## Ga4Te2SeS, sheet, +1.2% biaxial strain in its plane
HSE06@PBE results
theoretical band gap: 2.2 eV

## hafnium oxide HfO2 (#137), +1.2% uniaxial deformation along [001]
HSE06@PBE results
theoretical band gap: 6.4 eV
experimental value: unstrained HfO2 (amorphous): band gap 5.7 eV (electron energy loss spectroscopy)